Computed values

According to DD-PBE0 on HSE06 geometries, a pair made of a substitutional As atom and a substitutional N atom in cubic diamond (carbon) (charge +1, spin 1/2, about Cs symmetry, nucleus: As with 1 N at 1.71 Å and 3 C at 1.77 to 1.78 Å, part of the defect, 2.71 Å from the atom with the most spin) (remark: the isotropic part lacks core polarization) has a ⁷⁵As isotropic hfcc of -2.13 MHz and an axial hyperfine interaction parameter b for ⁷⁵As (where A∥ = a + 2b) of -1.15 MHz.